SevenNet-0 (machine-learned potential) run on hexagonal ZnCuSi in P-62m finished: B0 = 113 GPa
PBEsol run on epsilon-Ti2N in P42/mnm, at 4 GPa finished: density of states within about 0.2 eV of the Fermi energy = 0.458 states/eV per atom